DFT results

crystal & symmetry & case & functional & remark & E_strain [meV atom⁻¹] \\
\hline
Mn2Al3Ga3 & C222, #21 & biaxial ε∥ = +2.4%, (001) plane & GGA-PBEsol & doubtful & 10.94 \\